Calculated properties

Hf<sub>6</sub>Sn<sub>2</sub>B (P-62m)
functional: r2SCAN
closest Hf–B contact distance: 2.51 Å
closest Hf–Sn contact distance: 2.96 Å

MnGaAm<sub>2</sub>O<sub>6</sub> (P2<sub>1</sub>/c)
functional: r2SCAN+U
closest Ga–O contact distance: 1.90 Å
closest Mn–O contact distance: 1.92 Å
closest Am–O contact distance: 2.32 Å

Ru4Al3Si (P4/mmm)
functional: r2SCAN
closest Ru–Si contact distance: 2.51 Å
closest Ru–Al contact distance: 2.56 Å

Sn2SeS (R-3m)
functional: r2SCAN+rVV10
closest Sn–S contact distance: 2.90 Å
closest Sn–Se contact distance: 2.98 Å